Computed values

* La5PdIn2 [No. 55]: r2SCAN meta-GGA reflectance (λ = 450 nm) 51 %, reflectance (λ = 550 nm) 56 %, reflectance (λ = 633 nm) 56 %, reflectance (λ = 650 nm) 57 %
* La3Ni2Si2N3 [No. 139]: r2SCAN meta-GGA reflectance (λ = 450 nm) 33 %, reflectance (λ = 550 nm) 29 %, reflectance (λ = 633 nm) 25 %, reflectance (λ = 650 nm) 25 %
* Sb2Po2S [No. 166]: r2SCAN+rVV10 reflectance (λ = 450 nm) 70 %, reflectance (λ = 550 nm) 69 %, reflectance (λ = 633 nm) 66 %, reflectance (λ = 650 nm) 65 %
* Sr2PdAu3As4 [No. 115]: r2SCAN meta-GGA reflectance (λ = 450 nm) 40 %, reflectance (λ = 550 nm) 36 %, reflectance (λ = 633 nm) 46 %, reflectance (λ = 650 nm) 48 %
* Sr4CaSi3 [No. 140]: r2SCAN meta-GGA reflectance (λ = 450 nm) 46 %, reflectance (λ = 550 nm) 48 %, reflectance (λ = 633 nm) 40 %, reflectance (λ = 650 nm) 39 %
* BaMg3Ag2 [No. 191]: r2SCAN meta-GGA reflectance (λ = 450 nm) 70 %, reflectance (λ = 550 nm) 74 %, reflectance (λ = 633 nm) 74 %, reflectance (λ = 650 nm) 74 %
* HfPtAu [No. 107]: r2SCAN meta-GGA reflectance (λ = 450 nm) 45 %, reflectance (λ = 550 nm) 38 %, reflectance (λ = 633 nm) 34 %, reflectance (λ = 650 nm) 35 %
* Sr5In4Ga [P4/mmm]: r2SCAN meta-GGA reflectance (λ = 450 nm) 62 %, reflectance (λ = 550 nm) 51 %, reflectance (λ = 633 nm) 67 %, reflectance (λ = 650 nm) 68 %